DFT results

We ran MACE-MPA-0 (machine-learned potential) on KInO2 (P6_3/mmc, no. 194) (remark: without LO-TO splitting) and found that its ω_max(Γ) is 482 cm^-1.

We ran PET-OMAD-S (machine-learned potential) on ScZr2Si (I-4m2, no. 119) and found that its volume per atom is 19.3 A^3/atom.